Simulation summary

Compound, Space group, Case, Functional, Remark, Result
CsMnBr3, P63/mmc, -1% biaxial strain in the (0001) plane, HSE06 hybrid DFT, not the ground state; doubtful, hole mass (harmonic mean over directions) 0.941 m_e
K2GeBr6, I4/m, -, LAK, -, energy of formation -1.36 eV per atom
Rb2InBiI6, R3, -, GGA-PBEsol, -, lowest optical phonon at the zone centre (negative if imaginary) 24.11 cm⁻¹
GeSSe, P6_3mc, -, r2SCAN+rVV10, -, volume 21.4 Å³ per atom